DFT results

a bilayer of α-In2Se3-type Al2Se3 (fourfold side down) on α-In2Se3-type Al2Se3 (fourfold side up) in AcBbA AbBcA stacking (site order: bottom to top, uppercase = anion) was studied in HSE06-D3(BJ) on r2SCAN+rVV10 geometries (remark: not checked against measurements; sensitive to the layer spacing, which this method didn't relax), where its E_rel w.r.t. AcBbA BcCaB stacking equals 100.91 meV per unit cell.